- Ag2Nb3S6Te (Amm2, #38): r²SCAN DOS at the Fermi level 0.33 per eV per atom
- Co3Be2Ge (P-3m1): r²SCAN lightness in the CIE L*a*b* color space 78, a* 3, colour coordinate b* 3, colour coordinate C* (CIELAB) 5
- F19MgO5V6 (P1, #1): r2SCAN+U+rVV10 formation energy -2.8 eV/atom
- Ag2GeS2Se (Cmc21, #36): HSE calculated VBM–CBM gap 1.5 eV
- LaTh5N6 (C2/m): r²SCAN formation energy -1.7 eV/atom
- AgC3N3Rb2S3 (P21/c, #14): r2SCAN shifted to the HSE06 gap n(589 nm) at 33° from the a axis 1.82, refractive index nb at 589 nm 1.86, 589 nm refractive index for polarization 51° off the c-axis 1.87
- Al2Se5Sn2 (C2/m, #12): r2SCAN+rVV10 stiffness matrix element C44 8.2 GPa, stiffness matrix element C55 6.9 GPa, stiffness matrix element C66 11.7 GPa, stiffness matrix element C15 -1.7 GPa, stiffness matrix element C25 0.2 GPa, stiffness matrix element C35 -7.1 GPa
- Y2GaAl3 (Pmm2): r²SCAN atomic volume 21 Å3/atom